Computed values

amorphous InGaZnO4 of low density (4.75 g/cm³), O atom (bonded to 1 In and 3 Zn; 3.46 Å from the defect) at an O vacancy holding two H (charge +2; as one H on metal and a hydroxyl; the missing O was bonded to 2 In, 1 Ga and 1 Zn; nearest metals Zn at 2.0 Å, Ga at 2.1 Å, In at 2.6 Å, In at 2.7 Å and Ga at 3.3 Å) by HSE06 on r2SCAN geometries (remark: such values missed their lab check; a learned potential made the glass) → quadrupole coupling C_Q of ¹⁷O -1.80 MHz